DFT results

## GaGe in P63/mmc, on the lattice of SnGe
GGA-PBE results
density of states within about 0.2 eV of the Fermi level: 0.609 states/eV per atom
mean Fermi velocity: 9.114 10⁵ m/s

## Ba₂Mn₃As₂O₂ in I4̄m2, no. 119, uniaxial [110] strain of -3%
revPBE results
density of states within about 0.2 eV of the Fermi level: 0.360 states/eV per atom
largest spin moment on one atom: 3.764 μB

## ordered TiSi₀.₅Ge₀.₅ in Pmma, no. 51, (100) biaxial strain, ε = +4.5%
WC results
density of states within about 0.2 eV of the Fermi level: 0.417 states/eV per atom

## MnFePt6 in P4/mmm
GGA-PBE results
density of states within about 0.2 eV of the Fermi level: 0.837 states/eV per atom
spin polarisation near the Fermi level: 1.72 %
largest spin moment on one atom: 3.827 μB

## CoNiSi₂Sb₂ in R3m, no. 160
GGA-PBE results
density of states within about 0.2 eV of the Fermi level: 0.504 states/eV per atom

## MnAu in Pm3̄m, no. 221
DFT-LDA results
remark: not the ground state
density of states within about 0.2 eV of the Fermi level: 0.723 states/eV per atom
mean Fermi velocity: 5.426 10⁵ m/s
spin polarisation near the Fermi level: -55.00 %
largest spin moment on one atom: 3.794 μB
expt.: MnAu (phase not stated): ordered moment 4.6 μB (for Mn, neutron diffraction)

## ScTiO₃ in Pm3̄m, no. 221, under 4 GPa pressure
GGA-PBE results
density of states within about 0.2 eV of the Fermi level: 0.512 states/eV per atom

## RbKRhF₆ in F4̄3m, no. 216, under uniaxial strain of +1.5% in the [001] direction, other dimensions fixed
GGA-PBE results
density of states within about 0.2 eV of the Fermi level: 0.804 states/eV per atom
spin polarisation near the Fermi level: -99.61 %
largest spin moment on one atom: 0.679 μB